Simulation summary

1. CdCl2, sheet: rSCAN enthalpy of formation -1.36 eV/atom
2. HfO6SnSr2 in I4/m, No. 87: DFT-PBE (remark: doubtful: it includes the strain energy of another functional's geometry) enthalpy of formation -2.78 eV/atom
3. CuMnTe2 in R-3m, No. 166: LAK (remark: doubtful: it includes the strain energy of another functional's geometry) enthalpy of formation -0.16 eV/atom
4. C5HfSi4 in P3m1, No. 156: PET-MAD-S 1.6 (machine-learned potential) enthalpy of formation -0.22 eV/atom